Calculated properties

[BEEF-vdW] TaIrGa5 in P4/mmm: enthalpy of formation = -0.1 eV/atom
[PET-OMat-S (machine-learned potential)] WCo2GeSi2 in P4mm: enthalpy of formation = -0.1 eV/atom
[DFT-PBEsol] La2AsSe in Pmmn: enthalpy of formation = -1.8 eV/atom
[DFT-r2SCAN] Mg2Cu3PtZn6 in Imm2: enthalpy of formation = -0.2 eV/atom